Computed values

compound  space group  method  r2SCAN E_ads(H2, molecular) [eV]
Cu2Sr5O8 (101) surface  No. 139  r²SCAN  -0.10